{"compound": "AgIn4(110) surface", "space_group": "I4/m", "system": "film 9.8 angstroms in thickness", "method": "mTASK", "remark": "doubtful: the k-mesh, or the interpolation on it, may be too coarse", "density of states within about 0.2 eV of the Fermi energy [states/eV per atom]": 0.381}
{"compound": "CaPb(110) surface", "space_group": "P4/mmm", "system": "film 10.1 angstroms in thickness", "method": "DFT (LDA)", "remark": "doubtful", "density of states within about 0.2 eV of the Fermi energy [states/eV per atom]": 0.498}
{"compound": "Hf2InB2(110) surface", "space_group": "Cmmm", "system": "film 12.1 angstroms in thickness", "method": "DFT-PBEsol", "density of states within about 0.2 eV of the Fermi energy [states/eV per atom]": 0.355}
{"compound": "La3As2S(10-10) surface", "space_group": "P-3m1", "system": "film 11.1 angstroms in thickness", "method": "DFT-r2SCAN", "density of states within about 0.2 eV of the Fermi energy [states/eV per atom]": 0.612}
{"compound": "FeCo3Pd2(11-20) surface", "space_group": "P3m1", "system": "film 6.5 angstroms in thickness", "method": "DFT-HSE06", "density of states within about 0.2 eV of the Fermi energy [states/eV per atom]": 0.257, "DOS spin polarization near E_F [%]": -12.51, "max. atomic spin moment m_s [μB]": 3.327}
{"compound": "VRh2Pt", "space_group": "Ama2", "system": "(100) surface, 6.5 Å film", "method": "DFT-PBEsol", "density of states within about 0.2 eV of the Fermi energy [states/eV per atom]": 1.318}
{"compound": "Ba4PdAu(001) surface", "space_group": "C2/c", "system": "film 9.5 angstroms in thickness", "method": "DFT-HSE06", "density of states within about 0.2 eV of the Fermi energy [states/eV per atom]": 0.783}
{"compound": "Nb2B3(001) surface", "space_group": "Cmcm", "system": "film 9.3 angstroms in thickness", "method": "r²SCAN+SOC", "density of states within about 0.2 eV of the Fermi energy [states/eV per atom]": 0.285}
{"compound": "BaPd2Ge", "space_group": "P63/mmc", "system": "(11-20) surface, 10.9 Å film", "method": "DFT-HSE06", "remark": "doubtful", "density of states within about 0.2 eV of the Fermi energy [states/eV per atom]": 0.543}
{"compound": "Ta4Mo", "system": "(001) slab, film thickness ~8 Å, {100}-oriented with respect to the parent cubic axes, Zr in place of the outermost Ta", "method": "DFT-r2SCAN", "density of states within about 0.2 eV of the Fermi energy [states/eV per atom]": 1.127}
{"compound": "TiIr2(100) surface", "space_group": "Cmmm", "system": "film 3.8 angstroms in thickness", "method": "DFT-PBEsol", "density of states within about 0.2 eV of the Fermi energy [states/eV per atom]": 1.357}
{"compound": "Mn2NiAl3", "space_group": "P4/mmm", "method": "DFT-PBEsol", "density of states within about 0.2 eV of the Fermi energy [states/eV per atom]": 0.494, "DOS spin polarization near E_F [%]": -29.50, "Voigt–Reuss–Hill shear modulus [GPa]": 85.85, "polycrystalline Young's modulus (Hill) [GPa]": 216.4, "stiffness matrix element C11 [GPa]": 284.6, "stiffness matrix element C12 [GPa]": 79.54}
{"compound": "HfPt3Pd4(100) surface", "space_group": "Immm", "system": "film 9.8 angstroms in thickness", "method": "DFT-PBEsol", "density of states within about 0.2 eV of the Fermi energy [states/eV per atom]": 0.935}
{"compound": "Ti2W3", "system": "(0001) slab, film thickness ~9 Å, {111}-oriented with respect to the parent cubic axes, Al in place of the outermost Ti", "method": "v2-sregTM", "density of states within about 0.2 eV of the Fermi energy [states/eV per atom]": 1.045}
{"compound": "TiIrCuAl(110) surface", "space_group": "F-43m", "system": "film 10.7 angstroms in thickness", "method": "r²SCAN+D3(BJ)-ATM", "density of states within about 0.2 eV of the Fermi energy [states/eV per atom]": 0.628}
{"compound": "SnMoSe3Te", "space_group": "Pm", "system": "2D sheet, 1L", "method": "MVS", "density of states within about 0.2 eV of the Fermi energy [states/eV per atom]": 0.347}
{"compound": "GaBi2(110) surface", "space_group": "I4/mmm", "system": "film 13.2 angstroms in thickness", "method": "HSE12s", "density of states within about 0.2 eV of the Fermi energy [states/eV per atom]": 0.356}
{"compound": "BaPdSi3", "space_group": "I4mm", "method": "DFT (LDA)", "density of states within about 0.2 eV of the Fermi energy [states/eV per atom]": 0.383}
{"compound": "TaSn2Se6", "space_group": "C2/m", "method": "DFT (LDA)", "density of states within about 0.2 eV of the Fermi energy [states/eV per atom]": 0.226}
{"compound": "Zr5TiC6(100) surface", "space_group": "C2/m", "system": "film 6.9 angstroms in thickness", "method": "DFT-PBEsol", "density of states within about 0.2 eV of the Fermi energy [states/eV per atom]": 0.182}
{"compound": "Y2Cu2GeSn(11-20) surface", "space_group": "P3m1", "system": "film 6.5 angstroms in thickness", "method": "DFT (LDA)", "density of states within about 0.2 eV of the Fermi energy [states/eV per atom]": 0.632}
{"compound": "Ta2W(110) surface", "space_group": "Cmcm", "system": "film 9.4 angstroms in thickness", "method": "DFT-HSE06", "density of states within about 0.2 eV of the Fermi energy [states/eV per atom]": 0.675}
{"compound": "Sc2ZrCo3(101) surface", "space_group": "P4/mmm", "system": "film 11.8 angstroms in thickness", "method": "DFT-HSE06", "density of states within about 0.2 eV of the Fermi energy [states/eV per atom]": 0.352, "DOS spin polarization near E_F [%]": 25.72, "max. atomic spin moment m_s [μB]": 1.641}
{"compound": "Sr6Sb3O2", "system": "(101) film, about 15 Å thick (on the ordered crystal's own axes), with N for the outermost O", "method": "HSEsol", "density of states within about 0.2 eV of the Fermi energy [states/eV per atom]": 0.648}